Simulation summary

r2SCAN with spin–orbit coupling predicts that NiTe [R-3m, rhombohedral] (after r2SCAN structural relaxation) (remark: without dispersion, so weakly bound layers or chains may lie too far apart) has a ballistic conductance per unit area across the (0001) plane of 0.475 ×10¹⁵ S/m², a ballistic conductance per unit area across the (10-10) plane of 0.691 ×10¹⁵ S/m², a ballistic conductance per unit area across the (11-20) plane of 0.679 ×10¹⁵ S/m² and a ballistic conductance per unit area across the (10-11) plane of 0.681 ×10¹⁵ S/m².
LAK predicts that CaGa [Cmcm] (r2SCAN structure, axes a < c < b) (remark: the lattice has imaginary phonons at 295 K in one or more functionals) has a ballistic conductance per unit area across the (001) plane of 0.287 ×10¹⁵ S/m², a ballistic conductance per unit area across the (100) plane of 0.613 ×10¹⁵ S/m², a ballistic conductance per unit area across the (010) plane of 0.203 ×10¹⁵ S/m², a ballistic conductance per unit area across the (110) plane of 0.588 ×10¹⁵ S/m², a ballistic conductance per unit area across the (101) plane of 0.488 ×10¹⁵ S/m² and a ballistic conductance per unit area across the (011) plane of 0.298 ×10¹⁵ S/m².
r2SCAN with spin–orbit coupling gives CaIrSi₃ [I4mm, tetragonal] (after r2SCAN structural relaxation) a ballistic conductance per unit area across the (001) plane of 0.506 ×10¹⁵ S/m², a ballistic conductance per unit area across the (100) plane of 0.428 ×10¹⁵ S/m², a ballistic conductance per unit area across the (110) plane of 0.440 ×10¹⁵ S/m², a ballistic conductance per unit area across the (101) plane of 0.457 ×10¹⁵ S/m² and a ballistic conductance per unit area across the (111) plane of 0.446 ×10¹⁵ S/m².
r2SCAN meta-GGA gives rock-salt YBi [Fm-3m] (r2SCAN structure) (remark: without dispersion, so weakly bound layers or chains may lie too far apart) a ballistic conductance per unit area across the (001) plane of 0.0912 ×10¹⁵ S/m², a ballistic conductance per unit area across the (110) plane of 0.0930 ×10¹⁵ S/m² and a ballistic conductance per unit area across the (111) plane of 0.0947 ×10¹⁵ S/m².
LAK gives TaRhP [Pnma, orthorhombic] (structure optimized with r2SCAN, axes chosen so that c > a > b) a ballistic conductance per unit area across the (001) plane of 0.494 ×10¹⁵ S/m², a ballistic conductance per unit area across the (100) plane of 0.469 ×10¹⁵ S/m², a ballistic conductance per unit area across the (010) plane of 0.472 ×10¹⁵ S/m², a ballistic conductance per unit area across the (110) plane of 0.462 ×10¹⁵ S/m², a ballistic conductance per unit area across the (101) plane of 0.471 ×10¹⁵ S/m² and a ballistic conductance per unit area across the (011) plane of 0.481 ×10¹⁵ S/m².
r2SCAN with spin–orbit coupling predicts that ScRu₃C [Pm-3m, cubic] (remark: not checked against measurements) has a ballistic conductance per unit area across the (001) plane of 0.611 ×10¹⁵ S/m², a ballistic conductance per unit area across the (110) plane of 0.554 ×10¹⁵ S/m², a ballistic conductance per unit area across the (111) plane of 0.557 ×10¹⁵ S/m² and a ballistic conductance per area, mean over all planes of 0.572 ×10¹⁵ S/m².
r2SCAN with spin–orbit coupling predicts that LiRhSn₄ [I4/mcm, tetragonal] (after r2SCAN structural relaxation) has a ballistic conductance per unit area across the (001) plane of 0.299 ×10¹⁵ S/m², a ballistic conductance per unit area across the (100) plane of 0.142 ×10¹⁵ S/m², a ballistic conductance per unit area across the (110) plane of 0.141 ×10¹⁵ S/m², a ballistic conductance per unit area across the (101) plane of 0.212 ×10¹⁵ S/m² and a ballistic conductance per unit area across the (111) plane of 0.191 ×10¹⁵ S/m².
TASK gives C54 TiGe2 [Fddd] (with a the shortest axis and c the longest) (remark: not checked against measurements) a ballistic conductance per unit area across the (001) plane of 0.473 ×10¹⁵ S/m², a ballistic conductance per unit area across the (100) plane of 0.572 ×10¹⁵ S/m², a ballistic conductance per unit area across the (010) plane of 0.490 ×10¹⁵ S/m², a ballistic conductance per unit area across the (110) plane of 0.551 ×10¹⁵ S/m², a ballistic conductance per unit area across the (101) plane of 0.540 ×10¹⁵ S/m² and a ballistic conductance per unit area across the (011) plane of 0.522 ×10¹⁵ S/m².